DFT results

Compound; System; Theory; Remark; Potential energy with respect to the substrate at rest and the projectile at infinite separation [eV]
bare W(100); one impact of a neutral 8 eV He atom, incident along the normal, on a line that passes 1.86 Å from W at the top and 1.91 Å from W at the top, slab at 0 K, at the moment of the greatest force on the projectile; PBEsol on r2SCAN geometries; "not checked against measurements; one trajectory, not a mean"; 6.20
dimerized Si(100) (2×1) with a single F chemisorbed on every dimer atom; one impact of a neutral 25 eV Ar atom, incident along the normal, aimed at a point 0.1 Å from the highest atom, which is F, on a line that passes 0.11 Å from F 1.5 Å above the top and 0.60 Å from Si at the top, slab at 0 K, at the moment of the greatest force on the projectile; DFT (r2SCAN); "not checked against measurements; one trajectory, not a mean"; 11.56
bare Pt(111); one impact of a neutral 4 eV Xe atom, incident at 45° from the normal, on a line that passes 1.84 Å from Pt at the top and 1.91 Å from Pt at the top, slab at 0 K, at the moment of the greatest force on the projectile; r2SCAN+rVV10 on r2SCAN geometries; "not checked against measurements; one trajectory, not a mean"; 1.10